First-principles data

r²SCAN predicts that a Zn atom (neighbours O at 1.96, 1.98 and 2.03 Å; nearest metal Ga at 2.77 Å; 1.81 Å from the defect) at an O vacancy (charge +1; the missing O was bonded to 1 Ga and 2 Zn; nearest metals Ga at 1.5 Å, Zn at 1.8 Å, Zn at 2.1 Å, Zn at 3.4 Å and Ga at 3.6 Å) in amorphous InGaZnO4 of low density (5.24 g/cm³) (remark: a learned potential made the glass; this form is never the stable one in HSE06) has an atomic s spin population ρs in the PAW sphere of 0.072 electrons, an α minus β p-electron population in the atom's PAW sphere of 0.054 electrons and an atomic d spin population ρd within the PAW radius of 0.002 electrons.